First-principles data

Formula & Space group & System & Functional & Remark & Binding energy of interstitial argon to the vacancy excluding ZPE (positive for attraction) [eV] & Ar–vacancy binding energy (relative to interstitial Ar, positive for attraction, with r2SCAN ZPE correction) [eV] \\
\hline
tungsten monocarbide (WC) & P-6m2 & bound Ar–vacancy pair, with the vacancy on the W site,, 6 C and 7 W around the argon atom & r2SCAN+rVV10 on rescaled r2SCAN geometries & not checked against measurements; the small cell strains the interstitial, raising its energy & 9.14 & 9.16 \\